| Formula | Case | Functional | Remark | Log10 of the desorption rate constant in s⁻¹ (200 °C) | Log10 of the desorption rate constant in s⁻¹ (300 °C) | Log10 of the desorption rate constant in s⁻¹ (400 °C) |
|---|---|---|---|---|---|---|
| MoO2I adsorbed on Si-terminated tetragonal MoSi2(112) | - | detailed balance with unit sticking on r2SCAN+rVV10//rev-vdW-DF2 | the same calculation in rev-vdW-DF2 missed its lab check on binding energies; the surface itself rearranges | -37.9 | -28.0 | -21.0 |
| AlCl₂I on Al/Ni-terminated NiAl(110) | - | detailed balance with unit sticking on r2SCAN+rVV10//rev-vdW-DF2 | the same calculation in rev-vdW-DF2 missed its lab check on binding energies; a pose with a barely broken bond is lower; some starts fell apart, so it may be short-lived | -3.6 | -0.1 | 2.4 |
| ScCp3 adsorbed on Sc/Si-terminated ScSi(010) (axes c < a < b) | - | detailed balance with unit sticking on optB88-vdW//rev-vdW-DF2 | the same calculation in rev-vdW-DF2 missed its lab check on binding energies | -0.6 | 2.5 | 4.6 |
| CH₃F(ads) on NiSi₂(111) with Si termination | - | detailed balance with unit sticking on rev-vdW-DF2 | this method missed its lab check on binding energies | 12.4 | 12.5 | 12.6 |
| CH₃Br* on the Mo/N-terminated β-Mo₂N(001) surface | - | detailed balance with unit sticking on rev-vdW-DF2 | this method missed its lab check on binding energies | 6.4 | 7.9 | 8.8 |
| N₂ on Ru(101̄1) | - | detailed balance with unit sticking on optB88-vdW//rev-vdW-DF2 | the same calculation in rev-vdW-DF2 missed its lab check on binding energies | 8.1 | 9.5 | 10.5 |
| Ir(acac)(CO)₂/Ir(111) | acac: acetylacetonate | detailed balance with unit sticking on RPBE//rev-vdW-DF2 | the same calculation in rev-vdW-DF2 missed its lab check on binding energies | 8.7 | 10.4 | 11.5 |
| CH₂CCH₂ on Cu(111) | - | detailed balance with unit sticking on optB88-vdW//rev-vdW-DF2 | the same calculation in rev-vdW-DF2 missed its lab check on binding energies | 11.3 | 12.2 | 12.9 |
| SiH2Cl2 adsorbed on Si-terminated HfSi(210) (axes b < c < a) | - | detailed balance with unit sticking on optB88-vdW//rev-vdW-DF2 | the same calculation in rev-vdW-DF2 missed its lab check on binding energies | -0.8 | 2.2 | 4.3 |
| AlF₃ on Al/Co-terminated CoAl(110) | - | detailed balance with unit sticking on rev-vdW-DF2 | this method missed its lab check on binding energies | -2.3 | 1.0 | 3.3 |
| CH₃C(O)CHCCH₂ adsorbed on Si-terminated PtSi(011) (axes b < a < c) | - | detailed balance with unit sticking on r2SCAN+rVV10//rev-vdW-DF2 | the same calculation in rev-vdW-DF2 missed its lab check on binding energies | -19.2 | -12.4 | -7.6 |
| CO on Mo(321) | - | detailed balance with unit sticking on optB88-vdW//rev-vdW-DF2 | the same calculation in rev-vdW-DF2 missed its lab check on binding energies | -6.1 | -2.3 | 0.4 |